First-principles data

formula; case; method; remark; average majority-spin Mn d-level energy in the conduction band above the valence-band edge [eV]; minimum energy of the spin-majority Mn d level in the CB, measured from the valence band maximum [eV]; upper edge of the majority-spin Mn d band in the conduction band, above the VBM [eV]; occupancy of the Mn d level in the conduction band, majority spin [%]; Mn-projected weight of the spin-majority Mn d states in the conduction band [%]
Mn-doped 3C-SiC (F-43m) with 3.12% of the C sites substituted (1.5×10²¹ cm⁻³); neutral dopants in periodic images, cell of undoped host at r2SCAN, Cs, no SOC; DFT (r2SCAN); "not checked against measurements; another form is close in energy, and other methods may prefer it; the valence band edge is ill-defined"; 3.44; 2.73; 4.07; 0.0; 33